surface reaction NiO(Me-amd)(ads) → NiO(ads) + Me-amd(ads) on Ni(111), Me-amd: N,N'-dimethylacetamidinate; r2SCAN+rVV10//rev-vdW-DF2 (remark: the same calculation in rev-vdW-DF2 missed its lab check); barrier height from the adsorbed reactant to the transition state: 0.69 eV
bare molybdenum(110), reaction GaMe3 → C3H8Ga* + H* (by C-H scission; GaMe3 = trimethylgallium) at a full inhibitor layer of butanethiol (bound by BuSH → C4H9S* + ½ H2; 5.9 per nm²), 1.54 nm² cell; optB88-vdW//r2SCAN+rVV10 (remark: not checked against measurements); reaction energy to the adsorbed products, relative to the separated reactants: 1.37 eV
(NH<sub>2</sub> + H)/Si(100)-(2×1) at one pair per dimer with all NH<sub>2</sub> along the same edge of the row, reaction N-H* + BCl3 → N-BCl2* + HCl (first ligand exchange), 1.18 nm² cell; transition-state theory on rev-vdW-DF2//r2SCAN+rVV10 (remark: r2SCAN+rVV10 missed its lab check on barriers; the products lie above the transition state); log10 k for the surface reaction of the adsorbed reactant (k in s⁻¹, 100 °C): 9.7; log10 k for the surface reaction of the adsorbed reactant (k in s⁻¹, 200 °C): 10.3; log10 k for the surface reaction of the adsorbed reactant (k in s⁻¹, 300 °C): 10.7; log10 k for the surface reaction of the adsorbed reactant (k in s⁻¹, 400 °C): 10.9
isolated system of one neutral molybdenum atom and one neutral lanthanum atom, lowest electronic state found, relative to the separate atoms; scalar-relativistic r2SCAN (remark: not checked against measurements; r2SCAN's free La atom has a configuration that isn't the lowest in CCSD(T)); interaction potential at an internuclear distance of 1.1 Å: 162.8 eV; interaction potential at an internuclear distance of 1.2 Å: 103.2 eV; interaction potential at an internuclear distance of 1.3 Å: 64.72 eV; interaction potential at an internuclear distance of 1.4 Å: 39.24 eV; interaction potential at an internuclear distance of 1.5 Å: 22.94 eV; interaction potential at an internuclear distance of 1.6 Å: 12.54 eV